Ba3Zr2Te7 (I4/mmm)
functional: SevenNet-l3i5 (machine-learned potential)
formation enthalpy: -1.25 eV/atom

Ti<sub>2</sub>Si<sub>3</sub>C<sub>5</sub> (P3m1, No. 156)
functional: DFT (PBEsol)
formation enthalpy: -0.16 eV/atom

2H-SiGe, started as wurtzite
functional: DFT (PBE)
formation enthalpy: 0.05 eV/atom

low quartz (SiO<sub>2</sub>)
functional: DFT (PBE)
formation enthalpy: -2.79 eV/atom
observed: formation enthalpy = -910.4 kJ/mol (α-quartz, single crystal, 298 K)

Sr<sub>2</sub>TiPbO<sub>6</sub> (Fm-3m, No. 225)
functional: WC
formation enthalpy: -2.61 eV/atom

Ga<sub>2</sub>Ge<sub>2</sub>Te<sub>5</sub> (P-3m1, No. 164)
functional: vdW-DF-cx
remark: doubtful: it includes the strain energy of another functional's geometry
formation enthalpy: -0.16 eV/atom

KBe<sub>2</sub>BO<sub>3</sub>H<sub>2</sub> (R32, No. 155)
functional: DFT (PBE)
formation enthalpy: -1.74 eV/atom

K<sub>4</sub>PbCSe (R3m, No. 160)
functional: PBE+D3
remark: doubtful: it includes the strain energy of another functional's geometry
formation enthalpy: -0.05 eV/atom

YScGa<sub>4</sub>Al<sub>2</sub>N<sub>8</sub> (I-4m2, No. 119)
functional: DFT (PBEsol)
remark: doubtful: it includes the strain energy of another functional's geometry
formation enthalpy: -1.13 eV/atom

GaAl<sub>2</sub> (P-3m1, No. 164)
functional: PET-OMAD-S (machine-learned potential)
formation enthalpy: 0.01 eV/atom

HfZrTi<sub>2</sub>O<sub>8</sub> (I-4m2, No. 119)
functional: AM05
remark: doubtful: it includes the strain energy of another functional's geometry
formation enthalpy: -3.16 eV/atom

CoAu<sub>3</sub> (Pm-3m, No. 221)
functional: DFT (PBEsol)
remark: not the ground state
formation enthalpy: 0.26 eV/atom

HfSi<sub>2</sub> (Fm-3m, No. 225)
functional: SCAN
remark: doubtful: it includes the strain energy of another functional's geometry
formation enthalpy: 0.33 eV/atom

In<sub>4</sub>PSb<sub>3</sub> (Cm, No. 8)
functional: PET-OMAD-S (machine-learned potential)
formation enthalpy: -0.07 eV/atom

Ni<sub>2</sub>Ga<sub>3</sub> (P-3m1, No. 164)
functional: DFT (PBE)
formation enthalpy: -0.41 eV/atom

PbZrO2I2 (P4mm)
functional: SevenNet-0+D3(BJ) (machine-learned potential)
formation enthalpy: -1.92 eV/atom

LiMnC<sub>2</sub>O<sub>6</sub> (R-3, No. 148)
functional: PBE+U
formation enthalpy: -1.97 eV/atom

LiVF<sub>5</sub> (C2/c, No. 15)
functional: PBE+U
formation enthalpy: -3.12 eV/atom

Si<sub>5</sub>C<sub>7</sub> (Amm2, No. 38)
functional: SCAN
remark: doubtful: it includes the strain energy of another functional's geometry
formation enthalpy: 0.84 eV/atom

AuMnSb (I-4m2, No. 119)
functional: DFT (PBEsol)
formation enthalpy: 0.19 eV/atom

cubic HfO<sub>2</sub>
functional: DFT (PBE)
remark: doubtful: it includes the strain energy of another functional's geometry
formation enthalpy: -3.46 eV/atom
observed: HfO2 (monoclinic, P21/c): formation enthalpy = -1144.7 kJ/mol (298 K)

CoCu<sub>2</sub> (I4/mmm, No. 139)
functional: DFT (PBE)
remark: doubtful: it includes the strain energy of another functional's geometry
formation enthalpy: 0.15 eV/atom

Mo<sub>2</sub>S<sub>3</sub>Se (Pmm2, No. 25)
functional: PBE+D3(BJ)
formation enthalpy: -0.93 eV/atom

Na2ZnSe2 (P21/c)
functional: SevenNet-l3i5 (machine-learned potential)
formation enthalpy: -0.94 eV/atom